First-principles data

Formula	Symmetry	System	Theory	Result
MnFe<sub>6</sub>Al<sub>5</sub>	-	(010)-oriented slab, approximately 12 Å thick, {110} in cubic notation	PBEsol+DMFT	largest persistent d-electron local moment in the paramagnet 2.206 μB; largest instantaneous d-shell moment m<sub>inst</sub> 2.742 μB
MoTlOCl4	C2	sheet, 1 layer	PBEsol+DMFT	largest persistent d-electron local moment in the paramagnet 0.895 μB; largest instantaneous d-shell moment m<sub>inst</sub> 1.715 μB
trigonal HfPd<sub>2</sub>P<sub>2</sub>	P-3m1, No. 164	(11-20) facet, film 3.9 angstroms in thickness	PBEsol+DMFT	largest persistent d-electron local moment in the paramagnet 0.026 μB; largest instantaneous d-shell moment m<sub>inst</sub> 0.770 μB; mass enhancement factor 1.026
Mn3Sn	P63/mmc	-	PBEsol+DMFT	largest persistent d-electron local moment in the paramagnet 2.028 μB; largest instantaneous d-shell moment m<sub>inst</sub> 2.694 μB